Calculations on 2H-MoSe$_{2}$ (P63/mmc) containing 2.0×10²¹ cm⁻³ substitutional Cl_Se defects (6.25% of Se sites) (3D bulk layered phase, charge-neutral ordered dopants, undoped r2SCAN+rVV10 cell, 3m dopant site, no spin-orbit) with HSE06 on r2SCAN+rVV10 geometries (remark: not checked against measurements; another form is close in energy, and other methods may prefer it; its carriers are neither clearly free nor bound; the conduction band edge is ill-defined) yield a shift of the lowest majority-spin component of the split CBM relative to the undoped CBM of -0.864 eV, a spectral weight (lowest level of the split CB edge, majority spin) of 12 %, a shift ΔE of the second-lowest CBM-derived majority-spin level upon doping of -0.209 eV, a majority-spin weight of the second-lowest level split from the CBM of 37 %, a doping-induced shift of the third-lowest level into which the conduction band edge splits, majority spin of -0.084 eV and a w$_{3}$ of the split conduction band minimum (majority spin) of 23 %. With ωB97X-D3(BJ), we obtain for the gas-phase protolysis WF6 + PH3 → W(PH2)F5 + HF a ΔS‡(298 K, 1 bar) relative to separated reactants on the singlet surface of -140.5 J/(mol K) and a ZPE contribution to ΔH‡ relative to the separated reactants on the singlet surface of 2.1 kJ/mol.